Co₄LaCaSi₂ in P-6m2 by r2SCAN meta-GGA -> shear modulus 38.4 GPa, Young's modulus 101 GPa, Poisson ratio 0.32, density 5.34 g/cm³, hydrostatic bulk modulus 86.4 GPa, universal anisotropy index 4.5
CoPtGe4 in R-3m by r2SCAN meta-GGA -> mean interband ε2 from 800 to 2500 nm 37
WYbF₆ in P-1 by r2SCAN+U -> magnetisation 0.17 T, spin polarisation at Fermi level 100 %
NiCoLa₂ in P2₁/m by r2SCAN meta-GGA -> volume 24 Å³ per atom